With RPBE, we obtain for a single additional P atom in nickel monosilicide (Pnma, orthorhombic) (kick-out configuration on an Si site) (remark: not checked against measurements; a lower pair with a displaced host atom isn't counted) a formation energy above that of the most favorable P site, at the Ni-rich extreme where the formation energy of a native defect falls to zero of 3.26 eV, a formation energy above that of the most favorable P site, at the Si-rich extreme where the formation energy of a native defect falls to zero of 1.42 eV and a formation energy relative to the most stable P site, at the midpoint of the chemical potential range of 2.32 eV.